DFT results

At the r²SCAN+rVV10 level, a (021) slab of C49 hafnium digermanide shows a γ_surf of 1.28 J m-2.

At the r²SCAN+rVV10 level, ScTiSb (P4/nmm) shows a theoretical density of 5.72 g/cc, a decomposition energy (negative if stable) of -25 meV/atom, a cohesive energy of 4.81 eV/atom and a density of states at the Fermi level of 0.73 per eV per atom.

According to DFT-r2SCAN, InNi2Sc2 (P4/mbm) has a net magnetization of 0.00 μB per atom.

According to r²SCAN+rVV10, Se4TeZn5 (I-4m2) has a volume of 23.5 Å^3/atom.

At the DFT-r2SCAN level, Ga3ZnZr2 (Cm) shows a theoretical density of 7.33 g/cc, a decomposition energy (negative if stable) of 0 meV/atom, a cohesive energy of 4.17 eV/atom and a density of states at the Fermi level of 0.36 per eV per atom.

According to a search for hops corrected in HSE06 (with a learned potential, which alone relaxed some or all structures), CaGeO3 perovskite (Pnma) has a HSE06 migration barrier of interstitial H along the lowest-energy path of 0.458 eV.

According to DFT-r2SCAN, CaAlF5 (P21/c) has a theoretical density of 2.99 g/cc, a decomposition energy (negative if stable) of 7 meV/atom and a cohesive energy of 5.45 eV/atom.

According to DFT-r2SCAN, the (101) surface of Ir2NbAl (P4/mmm) has a vacuum work function of 4.12 eV.

According to an optimally tuned hybrid (PBE-based), CdInPSe (R3m) has an optimally tuned αSR of 23.5 % and a spatial spread of the Wannier orbital on which the hybrid functional is tuned of 3.59 Å².

At the r²SCAN+D4 level, CI3Th2 (C2/m) shows a theoretical density of 7.01 g/cc, a decomposition energy (negative if stable) of -25 meV/atom and a density of states at the Fermi level of 0.19 per eV per atom.

According to DFT-r2SCAN, Cu2La2Mg (P4/mbm) has a theoretical density of 5.78 g/cc, a decomposition energy (negative if stable) of -8 meV/atom, a cohesive energy of 3.65 eV/atom and a density of states at the Fermi level of 0.92 per eV per atom.

At the r²SCANh level, Ir6LaO36Sc17 (P1) shows a volume of 11.9 Å^3/atom.

According to DFT-r2SCAN, a (131) slab of B3Cr2 (Cmcm) (nonmagnetic calculation) has a vacuum work function of 5.05 eV.

According to r²SCAN+rVV10, CrSe3Si (R-3) has a volume of 22.1 Å^3/atom.

According to DFT-r2SCAN, O72Ta15VZn32 (P3) has a net magnetization of 0.00 μB per atom.

At the DFT-HSE06 level, GeN2Y3 (C2/m) shows a calculated energy gap of 0.00 eV.

According to DFT-r2SCAN, CuHf6N4 (Cmcm) has a volume of 13.5 Å^3/atom.

According to DFT-r2SCAN, GaLi2Pt (F-43m) has a theoretical density of 8.51 g/cc, a decomposition energy (negative if stable) of -46 meV/atom, a cohesive energy of 3.61 eV/atom and a density of states at the Fermi level of 0.33 per eV per atom.

According to DFT-r2SCAN, a (111) slab of CuSc2Si3 (Fmmm) has a vacuum work function of 4.36 eV.

According to DFT-HSE06, Bi7InO48V8Zn16 (P1) has a calculated SOC-corrected band gap of 3.82 eV.

According to DFT-HSE06, Zr3TiO8 (I-42m) (remark: without LO-TO splitting) has an ω_max(Γ) of 764 cm^-1.

According to r²SCAN+rVV10, Ce4Sb2Sn (I-42d) has a volume of 31.5 Å^3/atom.

According to G0W0 with spin-orbit coupling, Rb2C2O4 (Pbam) has a calculated energy gap of 6.90 eV.

At the DFT-r2SCAN level, BiGd3Mo6O24 (P1) shows a theoretical density of 5.76 g/cc, a decomposition energy (negative if stable) of 0 meV/atom and a cohesive energy of 5.92 eV/atom.